Simulation summary

Compound, Space group, Case, Method, Remark, Result
C1 Si1, F4̄3m, "vacancy on the Si sublattice at the C core of the Lomer edge dislocation, Burgers vector 1/2⟨110⟩, line along ⟨110⟩, glide plane (001), core structure: 5/7 ring, one defect per 12.3 Å of line", HSE06 on r2SCAN geometries, the same calculation in r2SCAN missed its lab check in Si; the crystal between the cell's cores is strongly sheared; a neighbour fills the vacancy at the core or in the bulk, "binding energy to the dislocation (positive if they attract, Fermi level 0.34 eV above the valence band) 1.83 eV; binding energy to the dislocation (positive if they attract, Fermi level 2.18 eV above the valence band) 3.63 eV"
Ga1 P1, F4̄3m, "Ni interstitial at the P-core 90° Shockley partial dislocation, Burgers vector 1/6⟨112⟩, line along ⟨110⟩, glide plane (111), core structure: glide set, with the double-period reconstruction, one defect per 15.4 Å of line", HSE06 on r2SCAN geometries, "the same calculation in r2SCAN missed its lab check in Si; includes the potential of a charged line, which depends on the cell", "binding energy to the dislocation (positive if they attract, Fermi level at mid-gap, charge -2 at the core and 0 in the bulk) 1.12 eV"